Simulation summary

According to r2SCAN+rVV10, PaLiRbBr<sub>6</sub> (P-31c) has an onset of opposite-spin states below the top of the valence band of 2.44 eV and an absolute difference between majority- and minority-spin CBM energies of 0.41 eV.
At the r2SCAN+rVV10 level, CrSr<sub>3</sub>As<sub>3</sub> (Cmce) shows an onset of opposite-spin states below the top of the valence band of 0.64 eV and an absolute difference between majority- and minority-spin CBM energies of 0.83 eV.
At the r²SCAN level, PuIn<sub>3</sub>S<sub>6</sub> (P2<sub>1</sub>/m) shows an onset of opposite-spin states below the top of the valence band of 0.88 eV and an absolute difference between majority- and minority-spin CBM energies of 0.17 eV.
According to r2SCAN+U, Np<sub>3</sub>PaRb<sub>2</sub>O<sub>12</sub> (P-1) has an onset of opposite-spin states below the top of the valence band of 0.69 eV and an absolute difference between majority- and minority-spin CBM energies of 0.02 eV.
According to r²SCAN, IrCdSr<sub>3</sub>O<sub>6</sub> (R-3c) has an onset of opposite-spin states below the top of the valence band of 0.17 eV and an absolute difference between majority- and minority-spin CBM energies of 1.78 eV.
At the r2SCAN+rVV10 level, Ce<sub>2</sub>Cs<sub>2</sub>TeS<sub>3</sub> (P3m1) shows an onset of opposite-spin states below the top of the valence band of 0.97 eV and an absolute difference between majority- and minority-spin CBM energies of 0.14 eV.
According to r²SCAN, Cr<sub>4</sub>InAgS<sub>8</sub> thiospinel has an onset of opposite-spin states below the top of the valence band of 0.04 eV and an absolute difference between majority- and minority-spin CBM energies of 0.59 eV.
At the r²SCAN level, PdAgF<sub>6</sub> (Cc) shows an onset of opposite-spin states below the top of the valence band of 0.14 eV and an absolute difference between majority- and minority-spin CBM energies of 1.24 eV.